According to HSE06+BSE, Rb2InScS4 [P-3m1] has an index of refraction at 589 nm (excitons included) of 2.551. According to HSE06+BSE, Zn2Ga3InO8 [R-3m] has an index of refraction at 589 nm (excitons included) of 2.041. According to HSE06+BSE, ScGaAl2N4 [P-42m] (+1.5% biaxial strain in the (001) plane) has an index of refraction at 589 nm (excitons included) of 2.431. According to HSE06+BSE, ordered Al₀.₅In₀.₅O [I4mm] (ε = +2% along [110], all other strain components zero) has an index of refraction at 589 nm (excitons included) of 2.499. At the HSE06+BSE level, CdSO₄ [Cmcm] (in the MgSO₄ lattice) shows an index of refraction at 589 nm (excitons included) of 1.791. According to G0W0+BSE, AlBN₂ [R3m] (+1.5% shear deformation between [11̄00] and [0001]) has an index of refraction at 589 nm (excitons included) of 2.232. At the HSE06+BSE level, Mg₂Al₂S₃Te₂ [P3̄m1] shows an index of refraction at 589 nm (excitons included) of 2.704. At the G0W0+BSE level, Mg₆SSe₅ [C2/m] shows an index of refraction at 589 nm (excitons included) of 2.552.